{"formula": "CdZn3Te4", "sg": "I-42m", "xc": "r2SCAN+rVV10", "elastic shear modulus [GPa]": 21, "Young's modulus of elasticity [GPa]": 56}
{"formula": "LiBS2", "sg": "I-42d", "xc": "r²SCAN", "elastic shear modulus [GPa]": 41, "Young's modulus of elasticity [GPa]": 105}